monoclinic Rb3Ac2BiS6 (C2/m), Zr at the Ac position (Zr_{Ac}), in the growth that favours it most; r²SCAN+rVV10 with HSE06 band edges (remark: further charges may be stable); formation energy with Fermi level in mid gap: 0.36 eV